Within r2SCAN+DMFT at 600 K with a fixed double counting, Fe$_{2}$AlB$_{2}$ (space group Cmmm, #65) (double counting: fixed, bands: r2scan, kelvin: 600) is found to have a relative change in resistivity for a tenfold reduction in the assumed scattering rate of 28 % and a κ$_{e}$(600 K) from paramagnetic DMFT of 11.1 W/m-K.